First-principles data

Calculations on cubic rubidium sodium bismuth chloride Rb₂NaBiCl₆ [Fm3̄m] with r2SCAN+rVV10 yield a ΔHf of -1.87 eV atom⁻¹.
With DFT (r2SCAN), we obtain for L12 Ni₃V [Pm3̄m] a ΔHf of -0.16 eV atom⁻¹.
Calculations on Ti2Cu4Sn3 [P3m1] with DFT (r2SCAN) yield a ΔHf of -0.07 eV atom⁻¹.
With DFT-PBEsol, we obtain for NaCu4S4 [P-3m1] a ΔHf of -0.41 eV atom⁻¹.